r2SCAN run on InN [P63mc], slip by [0001] on (10-10), between atomic planes 2.05 Å apart (remark: not checked against measurements; a relaxation didn't converge; the crystal came apart on this path, so it's no barrier to slip) finished: γus (normal relaxation only) = 3242 mJ/m², position of the unstable stacking fault as a fraction of the slip vector (normal relaxation only) = 0.47, ideal shear strength (atoms relaxed only normal to the slip plane) = 23.20 GPa
RPBE//rev-vdW-DF2 run on N(CH3)2* on Ru/Si-terminated RuSi(110) (CsCl-type), supercell area of 0.97 nm² (remark: not checked against measurements; the surface itself rearranges; a forced packing, past saturation) finished: coverage-dependent average formation energy per adsorbate, θ = 7.2 nm⁻², relative to CH4, NH3 and H2 in the gas phase = 4.45 eV
r2SCAN run on monoclinic HfO2 [P21/c], C on O's site next to Mg on Hf's site, in its lowest form at each charge (remark: not checked against measurements) finished: defect relaxation volume in charge state +2 at EF = E_VBM = 0.7 Å³, relaxation volume of the defect with charge +2, electron chemical potential at the CBM = 2.5 Å³, linear strain dependence of the formation energy under in-plane biaxial tension on (001), defect charge +2, Fermi level pinned at the valence band edge = -28 meV/%, strain derivative of the defect formation energy under uniaxial tension along [100], charge state +2, Fermi level at the VBM = 0 meV/%
r2SCAN+rVV10 run on bilayer of GaSe-type In2SSe (Se-In-In-S from the bottom) on InSe with its upper layer shifted 5/12 of the cell's long diagonal from AbbA AccA stacking, sites lettered from the bottom, anions in capitals, strained to a common lattice, AbbA BaaB is at 1/3 (remark: not checked against measurements) finished: energy relative to AbbA BaaB stacking = 9.56 meV per unit cell, interlayer distance between facing atomic planes = 3.231 Å, out-of-plane potential difference (top minus bottom, in vacuum) = -175.0 mV
ωB97M-V/SMD//B3LYP-D4 run on aqueous W-O scission with HCl as the etching species (WO2(OH)-OWO2OH cluster for WO3), 3 extra explicit H2O, [preassociated etchant] = 1 M, via initial coordination of the entering group to the metal (remark: this method missed its lab check; rough, as its top isn't a saddle; the metal has fewer neighbors than in many solids, so may react far more easily than its film; the metal may hold too few waters; ωB97M-V's barriers on metals are below measured ones; forms with a further bridge, which can be much lower, were left out) finished: gas-phase ΔEel part of the activation Gibbs energy at 25 °C = 0.1 kJ/mol, implicit solvation term in ΔG‡ (25 °C) = 67.9 kJ/mol, ΔZPE term of the free-energy barrier ΔG‡ at 25 °C = -8.0 kJ/mol, thermal enthalpy contribution to the Gibbs free energy of activation at 25 °C = -0.3 kJ/mol, entropy term (-TΔS) of the free energy barrier at 25 °C = -2.9 kJ/mol
r2SCAN run on W [Im-3m], I trapped at a vacancy, vacancies in equilibrium, under 1 bar of I2, if no compound forms (remark: not checked against measurements) finished: log₁₀ solubility of I (I/host atomic ratio) at 100 °C = -76.4, log₁₀ solubility of I (I/host atomic ratio) at 400 °C = -44.5, log₁₀ solubility of I (I/host atomic ratio) at 800 °C = -29.7
HSE06 run on zinc-blende SiGe, vacancy–vacancy defect pair (V_Si–V_Ge), an ordered alloy, charge -3, spin 1/2, about C1 symmetry, nucleus: Ge with 3 Si at 2.42 to 2.44 Å, with the most spin (remark: sensitive to the k-mesh; the isotropic part lacks core polarization) finished: ⁷³Ge Fermi contact hyperfine interaction = -217 MHz, uniaxial part (A∥ − A_iso)/2 of the Ge-73 hyperfine tensor = -12.5 MHz
DD-RSH-CAM run on rutile GeO2 [P42/mnm], interstitial Ru (remark: a lower state may be missing; this method missed its lab check on levels) finished: zero-phonon line energy E_ZPL for capture of an electron by the defect with charge +3 = 2.63 eV, relaxation energy for electron capture in charge state +3 = 0.93 eV, average phonon energy for electron capture in charge state +3 = 81 meV, lower-bound estimate of the Huang–Rhys parameter S for electron trapping in charge state +3 = 11.6, classical energy barrier to non-radiative electron capture by the defect in charge state +3 = 0.77 eV, PL peak position for radiative electron capture by the +3 charge state = 1.70 eV
rev-vdW-DF2 run on CH2NH adsorbed on Al/Ir-terminated IrAl(110) (remark: this method missed its lab check) finished: energy of adsorption (negative = exothermic) = -1.67 eV, formation energy referenced to gas-phase CH4, NH3 and H2 = 0.74 eV
PBEsol on HSE06 geometries run on diamond cubic Si [Fd-3m], B on Si's site next to interstitial Mn, charge +1, spin 5/2, about C3v symmetry, nucleus: Si with 4 Si at 2.35 to 2.36 Å, 4.64 Å from the atom with the most spin, mean of 3 alike finished: Voronoi atomic spin population ρ = 0.013 electrons
ωB97M-V//ωB97X-D3(BJ) run on unimolecular decomposition of the free SnH(NH2)3 cation to H + Sn(NH2)3⁺ (remark: not checked against measurements; a structure keeps a stray imaginary mode) finished: E_diss at 0 K = 1.10 eV
r2SCAN run on non-crystalline InGaZnO4, O atom (neighbours Ga at 1.85 Å (which has 5 O), Ga at 1.89 Å (5 O), Zn at 1.92 Å (5 O); 3.03 Å from the defect) at an O vacancy holding two H (charge 0; as two H on metals; the missing O was bonded to 1 Ga and 2 Zn; nearest metals Zn at 1.5 Å, Zn at 2.7 Å, Zn at 2.8 Å, Zn at 3.5 Å and Ga at 3.5 Å) (remark: not checked against measurements; a learned potential made the glass; the structure isn't a minimum in HSE06; includes a lasting rearrangement of the glass; with the core hole its sign may differ) finished: initial-state O 1s core-level binding energy shift relative to the O average in the defect-free film = -0.62 eV, O 1s binding energy shift without final-state effects, relative to the same atom in the absence of the defect = -0.87 eV
r2SCAN+rVV10 run on Rh(111) with Ta in a quarter of its top layer (remark: the slab's magnetism may be an artefact; the added element's arrangement is assumed) finished: work function φ = 5.2 eV
B2GP-PLYP-D3(BJ)//ωB97X-D3(BJ) run on gas-phase dissociation BMe2(O2CH) → BMe2 + O2CH (remark: not checked against measurements) finished: bond dissociation energy (BDE) at 0 K = 5.74 eV
transition-state theory on r2SCAN+rVV10 run on clean NiAl(110) surface, reaction [C6H6N]* + MoCl5 → Cl* + [C6H6N]MoCl4 at a full inhibitor layer of aniline (bound by aniline → C6H6N* + ½ H2; 4.3 per nm²), 10 Pa gas pressure, 0.92 nm² cell (remark: not checked against measurements; a lower path may exist; from a constrained structure, not a true saddle; the top may be a constrained point on the way into the layer; with estimated vibrations) finished: lg of the reactive collision probability at the surface at 400 °C = -12.4
B2GP-PLYP-D3(BJ)//ωB97X-D3(BJ) run on the gas-phase dissociation Mo(C4H6)(CO)3 → Mo(CO)3 + 1,3-C4H6, ligand: butadiene (remark: not checked against measurements) finished: bond dissociation energy (BDE) at 0 K = 2.46 eV
HSE06 run on N-decorated O vacancy near the interface of amorphous HfO2 on amorphous In2O3, 1.0 Å into the a-HfO2 from interface 1 (remark: one site in one model; one charge is only metastable; includes a wider rearrangement of the stack; this method missed its lab check) finished: (+2/+1) charge transition level above the a-In2O3 VBM = 2.36 eV
r2SCAN+rVV10 run on Y/Si co-doped HfO2 (12.5/6.25 cat.%, antipolar o-phase, Pbca) with 3.12% of its O sites vacant for charge balance, relaxed lattice parameters and positions (zero stress), one Hf26Y4Si2O62 SQS, no configurational averaging finished: effective coordination number of Y = 6.7, average bond length of Y = 2.278 Å, effective coordination number of Hf = 6.4, average bond length of Hf = 2.117 Å, effective coordination number of Si = 4.9, average bond length of Si = 1.733 Å
r2SCAN+rVV10//rev-vdW-DF2 run on the reaction SiHBr3* → SiHBr2* + Br* on Si-terminated C54-TiSi2(111) (remark: not checked against measurements) finished: reaction energy E_rxn, non-interacting separate adsorbates = -0.73 eV
PBEsol on r2SCAN geometries run on WSi2 [I4/mmm], Ni migration by the vacancy mechanism, on W's site, paired with a vacancy of W (remark: the same calculation in r2SCAN missed its lab check; may not be converged with the cell's size; an upper bound) finished: Ea for diffusion at constant cv = 6.40 eV
HISS run on a-Hf0.5Zr0.5O2/a-SiO2 interface with a nearby oxygen vacancy, 3.1 Å from interface 1 in a-SiO2, coordinated by 2 Si, EF at the a-Hf0.5Zr0.5O2 VBM, chemical potential referenced to O2 molecules (remark: one site in one model; not checked against measurements) finished: defect formation energy in charge state 0 = 6.45 eV
HSE06 on r2SCAN geometries run on amorphous InGaZnO_x (In/Ga/Zn molar ratio 5/1/6), O atom (bonded to 2 In and 2 Zn at 1.97 to 2.33 Å), pristine structure from quench run 2 (remark: such values missed their lab check; a learned potential made the glass; the sign means little, as η is near 1) finished: ¹⁷O quadrupolar coupling constant C_Q = 2.29 MHz
r2SCAN+rVV10 run on amorphous Si3N4 with surface densities of 4.3 NH2 and 4.3 NH per nm², reaction [C2H3O2]* + HfCp2Cl2 → Cl* + [C2H3O2]Hf(C5H5)2Cl (HfCp2Cl2 = dichlorobis(cyclopentadienyl)hafnium) at a full inhibitor layer of acetic acid (bound by AcOH + NH2* → C2H3O2* + NH3; 4.3 per nm²), less one molecule per cell,, surface cell area 1.16 nm² (remark: one patch of a glass that a learned potential made; the slab has a lower form) finished: reacting Hf···O separation at the transition state = 2.80 Å, reacting Cl···Si separation at the transition state = 2.32 Å, reacting Hf···Cl separation at the transition state = 2.52 Å, reacting O···Si separation at the transition state = 2.24 Å
B3LYP-D4/C-PCM run on aqueous [Al(OH)3-NH2]⁻, reactant, before attack at the bond written as a dash (remark: continuum solvation is poor at so high a charge) finished: interatomic distance r(Al-N) for the bond to the departing group = 1.832 Å